DFT results

| Formula | Symmetry | System | Method | Remark | Result |
|---|---|---|---|---|---|
| ferroelectric orthorhombic hafnium oxide | - | (Ti_Hf–Y_Hf) defect complex, charge 0, spin 1/2, about C1 symmetry, nucleus: Ti with 7 O at 1.88 to 2.29 Å, part of the defect, 2.15 Å from the atom with the most spin | HSE06 | a lower, rearranged state exists; the electron may be partly the host's own | site spin magnetisation (Voronoi-cell integration) -0.039 electrons; s contribution to the site's PAW-sphere spin magnetisation -0.002 electrons; l = 1 component of the spin population in the atom's PAW sphere -0.003 electrons; Nd↑ − Nd↓ in the atom's PAW sphere -0.037 electrons |
| 4H-silicon carbide | P6_3mc, no. 186 | Hg_Si center, 4H polytype, charge 0, spin 1, on the hexagonal site of Si, about Cs symmetry, nucleus: Si with 4 C at 1.85 to 1.89 Å, 1.85 Å from the atom with the most spin, mean of 4 alike | PBEsol on HSE06 geometries | - | site spin magnetisation (Voronoi-cell integration) 0.009 electrons |